Computed values

Q: What does r2SCAN on HSE06 geometries give for a vacancy of O next to interstitial H in monoclinic ZrO2 [P21/c] (charge -2, spin 1/2, on the O site with 4 Zr at a mean 2.21 Å, about C1 symmetry, nucleus: Zr with 6 O at 2.11 to 2.29 Å, with the most spin) (remark: hardly checked against measurements for such a metal; the orbital term is left out, and may be large; the isotropic part lacks core polarization; in a test radical the isotropic part was over 25% off the all-electron value)?
A: The ⁹¹Zr dipolar hyperfine term T (A∥ = a_iso + 2T) is 6.53 MHz.